DFT results

formula; space group; functional; remark; effective mass of electrons [mₑ]
Cd6ZnS7; R3m; AM05; -; 0.13
potassium indium chloride K₂InCl₅; C2; DFT-PBEsol; -; 0.67
lithium cadmium nitride Li₄CdN₂; R3̄m; DFT-PBEsol; -; 0.60
silver sodium hydride Ag₂Na₃H₅; C2/m; DFT-HSE06; -; 0.61
NaCdPSe₄; I4̄; mBJ; -; 2.48
rubidium silver zinc sulfide RbAgZnS₂; C2/c; BEEF-vdW; -; 0.20
Ge₄S₅O₃; P1; DFT-PBEsol; doubtful; 0.45
TiSiO4; Pnc2; optB86b-vdW; -; 2.36